Calculations on hafnium-site lanthanum in HfCo2Si2 in I4/mmm (1 out of 5) with BLYP (remark: doubtful: it includes the strain energy of another functional's geometry) yield an energy of substitution of 0.5 eV.
With hybrid DFT (HSE06), we obtain for the (010) surface of Pb3TeO4I2 in Amm2 (8.6 Å film) a surface energy σ of 0.4 J/m2.
With DFT-LDA, we obtain for the neutral hydrogen interstitial in WMnGa2O8 in Cmmm (24-atom host supercell) a calculated largest gap near E_F of 0.256 eV and a calculated energy separation between the highest filled and lowest empty states of 0.113 eV.
With hybrid DFT (HSE06), we obtain for nitrogen-site sulfur in WTiN in I4_1md (1 out of 10) an electronic density of states near the Fermi level (within about 0.4 eV) of 0.374 states/eV per atom.
With PET-OMat-S (machine-learned potential), we obtain for Pd3Mo2 in I4/mmm a K_0 of 200 GPa.
Calculations on Cu2Ce2Mg(100) surface in P4/mbm (thickness t = 3.9 Å) with DFT (PBEsol) yield a spin polarization near the Fermi level of 71.62 % and a largest on-site spin moment of 0.953 μ_B.
Calculations on a (010) surface slab of Co3IrRu (~7 Å thick, indexed on the ordered crystal's axes) with optPBE-vdW yield a magnetic moment per atom of 0.7 Bohr magnetons per atom.
Calculations on Pb substituting for In (site 2 of 2) in In2Al5As5Sb2 in Cm (1 in 6) with DFT (r2SCAN) yield an a of 7.293 angstrom, a unit cell dimension b of 4.211 angstrom, a cell parameter along the c axis of 24.29 angstrom, an average nearest-neighbor distance at the 4-coordinate dopant site of 2.809 angstrom and a ΔV/V (per-atom volumes) of 1.127 %.
With mBEEF, we obtain for Ir4Cr5 in I4/mmm a calculated band gap E_g of 0.0 eV.
With DFT (r2SCAN), we obtain for CuTa4Te4Se4 in I-4m2 an electronic density of states near the Fermi level (within about 0.4 eV) of 0.658 states/eV per atom.
With DFT (r2SCAN), we obtain for ZrAuAl2 in P4/mmm an electronic density of states near the Fermi level (within about 0.4 eV) of 0.378 states/eV per atom.
With DFT-LDA, we obtain for a (100) surface slab of AlGa3Zr3 (~10 Å thick, indexed on the ordered crystal's axes, outermost Al replaced by Ge) a work function of 3.9 eV.